HfZrS2Se2, Bi substituting for Zr in a sheet, 25% Bi by r²SCAN → WF 6.53 eV
Hf₂ZrTaSe₈ (space group Pm), isolated sheet, 1 layer by vdW-DF2 (remark: doubtful) → WF 5.28 eV
AuBiAs (space group P213), (001) surface, 9.8 Å film by PBEsol+D3(BJ) → WF 4.20 eV
Ni₂Si (space group P4/nmm), (100) facet, 5.1 Å film by MS1 → WF 4.66 eV; vs expt.: Ni2Si (Pnma): work function = 4.94 eV
Nb₄O₅ (space group P4₂/nmc), (001) facet, 4.8 Å film by BLYP (remark: doubtful) → WF 3.47 eV
Hf₈Si (space group I4/mmm), (100) facet, 9.3 Å film by r²SCAN → WF 3.62 eV
Mo3Cr (space group P4/mmm), (110) surface, 6.5 Å film by PBEsol → WF 4.77 eV
V₂Pt₃Se₅Te₅ (space group Cm), isolated sheet, 1 layer by rVV10 (remark: doubtful) → WF 4.81 eV
NiAgCu₂ (space group R-3m), (11-20) facet, 6.6 Å film by vdW-DF3-opt2 → WF 4.68 eV
Sr₂PdNiAs₄ (space group Amm2), (110) facet, 7.8 Å film by vdW-DF3-opt2 → WF 3.89 eV
TiRu4Ge3 (space group I4/mmm), (100) surface, 4.2 Å film by r²SCAN → WF 4.72 eV
VFePtPd (space group I-4m2), (100) facet, 3.8 Å film by r²SCAN → WF 4.54 eV
V₂CoNiSi₂ (space group R-3m), (11-20) facet, 5.7 Å film by r²SCAN → WF 4.34 eV
HfTiTe₄ (space group P2/m), isolated sheet, 1 layer by optB86b-vdW → WF 5.01 eV
rutile WO2 (space group P42/mnm), (101) surface, 9.4 Å film by rev-vdW-DF2 → WF 4.13 eV; vs expt.: WO2 (P21/c): work function = 4.95 eV
Sc₂FeIn (space group P4/mmm), (110) facet, 4.5 Å film by r²SCAN → WF 3.36 eV
fcc Ir (space group Fm-3m), (311) facet, 6.9 Å film by LDA → WF 5.34 eV; vs expt.: Ir (Fm-3m): work function = 5.27 eV (thermionic)
Ti₂MoFe (space group P4/mmm), (110) facet, 4.3 Å film by HISS → WF 4.18 eV
ZnAl₃ (space group C2/m), (010) facet, 4.2 Å film by LDA → WF 4.40 eV
ZrGe (space group Pnma), (110) facet, 3.4 Å film by HISS+SOC → WF 3.77 eV
PuRh3 (space group Pm-3m), (111) surface, 4.5 Å film by rev-vdW-DF2 → WF 4.20 eV
CaNi₂Ga₂ (space group I4/mmm), (100) facet, 6.1 Å film by LDA → WF 4.10 eV
Ti₄InSbN₂ (space group P-6m2), (11-20) facet, 4.7 Å film by r²SCAN → WF 3.85 eV
ScZnSn (space group Pnma), (010) facet, 8.6 Å film by r²SCAN → WF 4.29 eV